Cs2MgBr4 in Pnma / r²SCAN / computed Eg (direct) 4.95 eV